1. β-Ga2O3 (#12), Re substituting for Ga, q = +4, 4-fold coordinated Ga site, host Ga–O bond lengths 1.84–1.87 Å: r²SCAN average Bader charge of 3 Ga atoms 3.3 Å from the defect center 1.92 e, average Bader charge of 2 O atoms 3.4 Å from the defect center -1.28 e, Bader charge of one Ga atom 3.7 Å from the defect center 1.99 e